Computed values

| crystal | space group | case | functional | remark | result |
|---|---|---|---|---|---|
| ordered Ga₀.₆Al₀.₄As₀.₄Sb₀.₆ | Imm2, #44 | - | DFT-PBEsol | doubtful: the gap is so narrow that the bands may be inverted | mh* (harmonic average over directions) 0.069 m₀ |
| rhombohedral BaTiO3 | R3m | +3% biaxial strain in the (0001) plane | GLLB-SC | doubtful: the result may have an error that comes from the set-up or the analysis | mh* (harmonic average over directions) 1.790 m₀ |
| GePH6F | - | sheet | DFT-r2SCAN | doubtful | mh* (harmonic average over directions) 3.344 m₀ |
| ordered SrZr₀.₅Ti₀.₅O₃ | Amm2, #38 | - | DFT-PBE | doubtful | mh* (harmonic average over directions) 1.375 m₀ |
| BN | - | two-dimensional crystal | DFT-PBEsol | - | mh* (harmonic average over directions) 0.630 m₀ |
| ordered Ge₀.₅Si₂.₅N₄ | Pm, #6 | -2.4% biaxial strain in the (001) plane | GFN1-xTB (tight binding) | - | mh* (harmonic average over directions) 1.953 m₀; strain energy per atom 13.72 meV/atom; mean in-plane stress σ∥ (positive = tensile) -8.062 GPa |
| LuGaO₃ (lutetium gallium oxide) | I4/mcm, #140 | - | DFT-PBE | doubtful | mh* (harmonic average over directions) 1.855 m₀ |
| Sr₂CaHf₂O₇ (strontium calcium hafnium oxide) | I4mm, #107 | at 4.5 GPa | DFT-r2SCAN | - | mh* (harmonic average over directions) 1.375 m₀ |
| Ag₂YInTe₄ (silver yttrium indium telluride) | I4̄, #82 | - | DFT (LDA) | doubtful | mh* (harmonic average over directions) 0.624 m₀ |
| LuInTa₂O₈ (lutetium indium tantalum oxide) | P2, #3 | +3% biaxial strain in the (001) plane | DFT (LDA) | doubtful | mh* (harmonic average over directions) 1.575 m₀ |
| Pb₂AlTaO₆ (lead aluminum tantalum oxide) | P4/mmm, #123 | -0.5% biaxial strain in the (001) plane | DFT-r2SCAN | - | mh* (harmonic average over directions) 0.518 m₀; strain energy per atom 0.904 meV/atom; mean in-plane stress σ∥ (positive = tensile) -1.968 GPa |
| SnZrSe₄ (tin zirconium selenide) | I4̄, #82 | +3% biaxial strain in the (001) plane | DFT-PBE | - | mh* (harmonic average over directions) 1.035 m₀; strain energy per atom 0.876 meV/atom; mean in-plane stress σ∥ (positive = tensile) 0.207 GPa |
| orthorhombic BaPbO₃ | - | -1.5% uniaxial strain along [100], other dimensions held | DFT-r2SCAN | doubtful: the gap is so narrow that the bands may be inverted | mh* (harmonic average over directions) 0.632 m₀ |
| Ba₂CaWO₆ (barium calcium tungsten oxide) | I4/m, #87 | -3% biaxial strain in the (110) plane | DFT-PBEsol | doubtful | mh* (harmonic average over directions) 2.509 m₀ |
| ordered CsPbCl₁.₅Br₁.₅ | Pmmm, #47 | +1.6% uniaxial strain along [010] | DFT-PBEsol | - | mh* (harmonic average over directions) 0.157 m₀; strain energy per atom 1.314 meV/atom; uniaxial normal stress (compression negative) 0.765 GPa |
| ordered SnS₁.₅Se₀.₅ | Pm, #6 | +3% biaxial strain in the (100) plane, other dimensions held | PBE+D3 | - | mh* (harmonic average over directions) 0.587 m₀ |
| MgGeP2 | I-42d | - | DFT-PBE | - | mh* (harmonic average over directions) 0.279 m₀ |
| ordered Mg₀.₅Hg₀.₅S | R3m, #160 | - | DFT-PBE | - | mh* (harmonic average over directions) 0.288 m₀; VRH shear modulus G 17.32 GPa; Hill-averaged Young's modulus 46.83 GPa; elastic stiffness constant C11 82.88 GPa; elastic stiffness constant C12 42.19 GPa |
| PbCd₃S₄ (lead cadmium sulfide) | R3m, #160 | - | DFT-PBE | doubtful | mh* (harmonic average over directions) 1.171 m₀ |
| SnSeS | P1, #1 | +1% biaxial strain in the (001) plane, other dimensions held | DFT (LDA) | - | mh* (harmonic average over directions) 0.452 m₀; strain energy per atom 2.258 meV/atom; mean in-plane stress σ∥ (positive = tensile) 1.527 GPa |
| PtSe₂ (platinum selenide) | - | two-dimensional crystal, -2.4% uniaxial strain in its plane, at right angles to a shortest lattice vector | DFT-PBEsol | - | mh* (harmonic average over directions) 1.620 m₀; strain energy per atom 4.928 meV/atom; uniaxial stress (tension positive) -1.637 N/m |
| Pb₂TiSnO₆ (lead titanium tin oxide) | Amm2, #38 | +1.2% shear strain between [010] and [001] | TPSS | doubtful: the cells may differ in a second way, such as a distortion that only some of them made, so their differences needn't come from the stated change | mh* (harmonic average over directions) 0.756 m₀ |
| TiSiO₄ | P3̄m1, #164 | - | DFT-PBEsol | - | mh* (harmonic average over directions) 1.119 m₀ |
| K₃TaO₈ (potassium tantalum oxide) | I4̄2m, #121 | +1.6% biaxial strain in the (001) plane, other dimensions held | SCAN | - | mh* (harmonic average over directions) 4.153 m₀ |
| BiSbO₄ | I4₁/a, #88 | at 5 GPa | DFT-PBE | doubtful | mh* (harmonic average over directions) 1.554 m₀ |
| InGa₂P₃ (indium gallium phosphide) | R3, #146 | at 3 GPa | revPBE | - | mh* (harmonic average over directions) 0.218 m₀ |
| MgZn₅O₆ (magnesium zinc oxide) | P3m1, #156 | -2% biaxial strain in the (0001) plane | DFT-PBE | - | mh* (harmonic average over directions) 0.686 m₀ |
| GeSi₂N₄ | R3m, #160 | - | DFT-PBEsol | - | mh* (harmonic average over directions) 0.843 m₀ |
| Sr₃Hf₂SnO₉ (strontium hafnium tin oxide) | P4/mmm, #123 | +5.4% shear strain between [110] and [001] | DFT-PBE | - | mh* (harmonic average over directions) 1.345 m₀; strain energy per atom 10.45 meV/atom; τ 4.411 GPa |
| InGaO₃ (indium gallium oxide) | R3c, #161 | - | DFT (LDA) | - | mh* (harmonic average over directions) 1.488 m₀ |
| cubic perovskite BaZrO₃ | - | at 6 GPa | DFT-PBE | doubtful | mh* (harmonic average over directions) 1.186 m₀ |
| ZrSi₂O₆ | C2, #5 | on the lattice of GeSi2O6 | AM05 | doubtful | mh* (harmonic average over directions) 2.041 m₀ |